First-principles data

With rMS-RPBEl, we obtain for Ge10SiC [Cm] (at 4 GPa) a density of states within about 0.4 eV of the Fermi level of 0.084 states/eV per atom.